Calculated properties

an N vacancy in the interfacial region of pseudomorphic Al0.5Ga0.5N on GaN(0001) (N-polar (000-1) GaN/Al0.5Ga0.5N interface 2, 4.1 Å into the Al0.5Ga0.5N, site with 2 Al and 2 Ga bonds) was studied in HSE06 (remark: one site in one model; one charge is only metastable; this method missed its lab check; includes rebonding), where its vertical level above valence band of GaN (charge -1 to 0) equals 2.56 eV, its relaxation energy after the vertical transition (charge -1 to 0) equals 0.81 eV and its mass-weighted displacement ΔQ between the charge states (0/-1) equals 4.8 amu^½ Å. A pair made of Si at the Ga position and Te at the P position in GaP (charge +1, spin 1/2, about C3v symmetry, nucleus: Si with 3 P at 2.24 Å and 1 Te at 2.87 Å, part of the defect and with the most spin) was studied in DD-PBE0 on HSE06 geometries (remark: this charge is never the stable one; the isotropic part lacks core polarization), where its isotropic ²⁹Si hyperfine coupling a equals -220 MHz and its axial ²⁹Si hyperfine coupling b (A∥ = a + 2b) equals -43.5 MHz. Within harmonic transition-state theory on r2SCAN+rVV10//rev-vdW-DF2, the reaction Ru(CH2CHCHCH2)(PhEt)* → Ru(CH2CHCHCH2)* + PhEt* on Ru(10-15) precovered with 1.2 PhEt per nm² (1.69 nm² cell, PhEt: ethylbenzene) (remark: the same calculation in rev-vdW-DF2 missed its lab check on clean surfaces' barriers; an adsorbate's ring lies on the surface, and has nearly left its metal; the barrier may be too high, as the path starts above the reactants' lowest state; the saddle has no imaginary mode on a rigid slab; may be too fast, as any rise to the separated fragments isn't counted) is found to have a log10 of the forward rate constant in s⁻¹ (200 °C) of 0.5, a log10 of the forward rate constant in s⁻¹ (300 °C) of 2.6 and a log10 of the forward rate constant in s⁻¹ (400 °C) of 4.1. β-Ga2O3 (C2/m) with substitutional Bi_Ga at a concentration of 3.2×10²¹ cm⁻³ (8.33% of Ga sites) (neutral dopant in a periodic supercell, site coordinated by 6 O, undoped r2SCAN lattice parameters, without SOC) was studied in LAK on r2SCAN geometries (remark: not checked against measurements; one dopant per cell can't show mixed charge states), where its number of free carriers per dopant in the host's bands equals 0.00. Within ωB97M-V/SMD//B3LYP-D4, the NH3-assisted Si(NH2)(OH)2-NHSiH3 + H2O reaction (aqueous Si–N cleavage, silicon nitride cluster model) (3 added explicit waters, c(etchant) = 1 mol/L, along the associative path) (remark: this method missed its lab check; the change with temperature is unreliable; ωB97M-V's Si-N barriers are far below those from measured etch rates) is found to have a Gibbs energy barrier at 80 °C (largest rise from the reactants or any minimum reached first) of 59.9 kJ/mol and a log10 of the Eyring rate per bond in s⁻¹ (80 °C, 1 mol/L of etchant) of 4.0. Within r2SCAN, off-center substitutional F on the Rh site in Rh (space group Fm-3m, #225) (supercell with 108 lattice sites) is found to have a middle principal value of the elastic dipole tensor of -1.0 eV and a highest principal value of the elastic dipole tensor of -0.9 eV. Within r2SCAN+rVV10 on rescaled rev-vdW-DF2 geometries, outward diffusion of N at the Al-terminated Al3Ti(110) surface (the most weakly bound atom of an adsorbed layer of 5.7 N atoms/nm² (4 per cell), with the others left on the surface, from its most stable site 2.15 to 5 Å deep to that up to 2.15 Å deep) (remark: not checked against measurements; a lower route may have been missed) is found to have an overall barrier (without zero-point energy) of 0.97 eV. the reaction Ni(CH2CHCH2)2* → Ni(CH2CHCH2)* + CH2CHCH2* on Al/Ni-terminated NiAl(110) precovered with 5.3 C2H5 per nm² (slab cell with a surface area of 0.94 nm²) was studied in harmonic transition-state theory on RPBE//rev-vdW-DF2 (remark: the layer has a lower arrangement that the search missed; the layer rearranges into a higher form than its reference, and a lower one may exist; may be too fast, as any rise to the separated fragments isn't counted), where its log10 of the reaction probability per collision from the gas (300 °C, if the layer doesn't block it) equals -36.5. Ti at the Ga position in GaSb (ground-state structure at each charge state q) was studied in HSE06 (remark: not checked against measurements), where its relaxation volume (charge -1, Fermi level at the valence band top) equals 9.6 Å³, its relaxation volume (charge -1, Fermi level at the conduction band bottom) equals -14.9 Å³, its slope of the formation energy with tensile biaxial strain in the (001) plane (charge -1, Fermi level at the valence band top) equals -37 meV/% and its slope of the formation energy with tensile strain under uniaxial stress along [110] (charge -1, Fermi level at the valence band top) equals -18 meV/%. Within r2SCAN-D4//ωB97X-D3(BJ), the reactant complex of the gas-phase protolysis Ir(Me-amd)(CO)2 + HI → IrI(CO)2 + HMe-amd (singlet; HMe-amd: N,N'-dimethylacetamidine, Me-amd: N,N'-dimethylacetamidinate) (remark: not checked against measurements) is found to have an enthalpy at 298 K relative to the separated reactants of -61.3 kJ/mol. Within r2SCAN+rVV10, Mo(CO)6 adsorbed on a bare Si0.5Ge0.5(100) slab, p(2×2), dimers buckled (adsorbed as the whole molecule, 0.82 per square nanometre) (remark: one random arrangement of the alloy; at best metastable, as a reacted form is lower in r2SCAN+rVV10) is found to have a deformation energy of the surface of 0.01 eV, a deformation energy of the adsorbate of 0.01 eV, an interaction energy of the deformed adsorbate and surface of -0.53 eV and a nonlocal dispersion term of the adsorption energy of -0.39 eV. Within LC-ωPBE-D3(BJ)/SMD//B3LYP-D4, wet-chemical scission of the organosilicate low-k model compound Si(CH3)2(OH)–OSi(OH)3 at its Si–O bond by HF2⁻ plus NH4⁺ in aqueous medium (associative mechanism, 3 additional explicit waters, preformed etchant complex at 1 mol/L) (remark: this method missed its lab check) is found to have a Gibbs energy of the reactant complex relative to the separated reactants (25 °C) of 8.4 kJ/mol, a Gibbs energy of the first transition state relative to the separated reactants (Si-F forms, 25 °C) of 73.0 kJ/mol, a Gibbs energy of the intermediate relative to the separated reactants (adduct, 25 °C) of 63.1 kJ/mol, a Gibbs energy of the second transition state relative to the separated reactants (Si-O breaks and H transfer, 25 °C) of 69.8 kJ/mol and a Gibbs energy of the product complex relative to the separated reactants (25 °C) of 20.4 kJ/mol. Co at the Hf position in HfO4Zr (space group Cmmm, #65) was studied in HSE06, where its distance from the Co atom to its nearest neighbour, O (charge -2) equals 2.11 Å, its displacement of the Co atom from the lattice site (charge -2) equals 0.00 Å, its distance from the Co atom to its nearest neighbour, O (charge -3) equals 2.15 Å and its displacement of the Co atom from the lattice site (charge -3) equals 0.00 Å. A C atom (in C2H6NZr; bonded to 3 H and N; one of 2 alike) of the adsorbed product of the step O-H* + (O)2Zr(NMe2)2* → (O)3Zr(NMe2)* + HNMe2 (earlier: Zr(NMe2)4 binds at O-H and loses NMe2 as HNMe2, then the grafted group loses NMe2 as HNMe2 to another O-H) on hydroxylated (-111) surface of monoclinic ZrO2 with 4.5 bridging OH groups per nm² (coverage = 0.75/nm2) was studied in HSE06 ΔSCF on r2SCAN+rVV10 geometries (remark: not checked against measurements; the product may have lower forms), where its core-level C 1s binding-energy shift (relative to C bonded to 3 H and N in gaseous Zr(NMe2)4, a mean over 8 such atoms) equals -0.86 eV. Within r2SCAN, an O atom (neighbours In at 2.08 Å (which has 5 O), In at 2.09 Å (4 O), In at 2.18 Å (6 O); 2.61 Å from the defect) at an O vacancy (charge 0; the missing O was bonded to 3 In and 1 Zn; nearest metals In at 1.7 Å, Zn at 1.9 Å, In at 2.5 Å, In at 2.6 Å and In at 3.2 Å) in amorphous In-Ga-Zn-O (In:Ga:Zn = 2:1:3) (remark: such values missed their lab check; a learned potential made the glass; includes a lasting rearrangement of the glass) is found to have a quadrupole coupling C_Q of ¹⁷O of 3.67 MHz and a field-gradient asymmetry η of 0.60. The reaction Sn-O + HBr → Sn-Br + H-O of one molecule with one Sn-O bond in amorphous phase of SnO2 (attack on the Sn of an SnO5 unit at one 1.93 Å bond chosen for a low saddle point, leaving O shared by 2 Sn with a bridging angle of 128°) was studied in r2SCAN on r2SCAN+rVV10 geometries (remark: the same calculation in r2SCAN+rVV10 missed its lab check on reaction energies; a learned potential made the glass; the search is unsure in glasses with a metal; the molecule falls apart with no barrier; the attacked bond doesn't fully break), where its reaction energy (from the free gas and the empty glass, negative if favourable) equals 0.76 eV. Within harmonic transition-state theory on r2SCAN+rVV10//rev-vdW-DF2, the reaction NH3* + F* → NH2* + HF* on Pt(111) (remark: the same calculation in rev-vdW-DF2 missed its lab check on barriers; a lower minimum lies just before the saddle) is found to have a log10 of the forward rate constant in s⁻¹ (200 °C, per site at unit coverages) of 6.4, a log10 of the forward rate constant in s⁻¹ (300 °C, per site at unit coverages) of 7.4 and a log10 of the forward rate constant in s⁻¹ (400 °C, per site at unit coverages) of 8.2. Hf on Al's site next to a vacancy of O in α-Al2O3 (space group R-3c) (charge 0, spin 1/2, about C1 symmetry, nucleus: O with 4 Al at 1.84 to 1.98 Å, 3.15 Å from the atom with the most spin) was studied in r2SCAN on HSE06 geometries, where its quadrupole coupling eQVzz/h of ¹⁷O equals 2.01 MHz and its net spin on the atom (in its Voronoi cell) equals 0.030 electrons. Within r2SCAN+rVV10, one Ar atom in amorphous phase of LaAlO3 (energetically preferred site in one glass model, centered 2.37 Å from the nearest atom of the unperturbed network, closest approach Ar–O at 2.74 Å, guest at rest) (remark: a learned potential made the glass) is found to have a harmonic wavenumber of the guest with the glass held still (highest mode) of 200 cm-1, a harmonic wavenumber of the guest with the glass held still (2nd highest mode) of 130 cm-1 and a harmonic wavenumber of the guest with the glass held still (3rd highest mode) of 120 cm-1. A Zn atom (bonded to 4 O; 2.60 Å from the defect) at interstitial H (charge -1; as a hydroxyl; nearest metals Zn at 2.6 Å, Zn at 2.6 Å, In at 2.7 Å, In at 2.7 Å and Zn at 3.0 Å) in a-InZnO (In:Zn = 1:1) was studied in HSE06 on r2SCAN geometries (remark: such values missed their lab check; a learned potential made the glass; it may ionize in a larger cell; metals trap two of the electrons, and in HSE06 such forms are almost never as stable as charge +1; includes a lasting rearrangement of the glass), where its quadrupole coupling C_Q of ⁶⁷Zn equals 20.0 MHz. gaseous SiCl(NMe2) (name: chloro(dimethylamido)silicon) was studied in G0W0@ωB97X-D3(BJ)//ωB97X-D3(BJ), where its binding energy of occupied level 1 (counted from the highest, with levels of like energy grouped) equals 9.3 eV, its binding energy of occupied level 2 (counted from the highest, with levels of like energy grouped) equals 9.7 eV, its binding energy of occupied level 3 (counted from the highest, with levels of like energy grouped) equals 11.7 eV, its binding energy of occupied level 4 (counted from the highest, with levels of like energy grouped) equals 12.0 eV, its binding energy of occupied level 5 (counted from the highest, with levels of like energy grouped) equals 13.0 eV and its binding energy of occupied level 6 (counted from the highest, with levels of like energy grouped) equals 13.8 eV. Within HSE06, a twofold-coordinated N with a dangling bond (bonded to two Si) near the Si3N4/Si(001) interface (4.1 angstroms inside the Si3N4 (amorphous) from interface 2) (remark: one site in one model; one charge is only metastable; this method missed its lab check) is found to have a transition level above valence band of Si (0/-1) of -0.28 eV. Within RPBE, Al3Ru2 (space group I4/mmm, #139) (Os2Al3-type, (010)[100] shear, other stress components relaxed) (remark: not checked against measurements; in r2SCAN an instability sets in before the peak) is found to have an engineering shear strain at the peak stress of 31.5 %. A Ga atom (neighbours O at 1.81, 1.87 and 1.90 Å; H at 1.59 Å; nearest metal Ga at 3.12 Å; 1.59 Å from the defect) at an O vacancy holding one H (charge +1; as H on metal; the missing O was bonded to 3 Ga; nearest metals Ga at 2.0 Å, Ga at 2.0 Å, Ga at 2.2 Å, Ga at 3.1 Å and Ga at 3.3 Å) in amorphous Ga2O3 was studied in r2SCAN (remark: not checked against measurements; a learned potential made the glass; without the cell's charged background, about 0.2 eV higher per unit of positive charge; with the core hole its sign may differ), where its initial-state Ga 1s binding-energy shift (relative to its element's mean in the defect-free film) equals 0.19 eV and its initial-state Ga 1s binding-energy shift (relative to the same atom without the defect) equals 0.19 eV.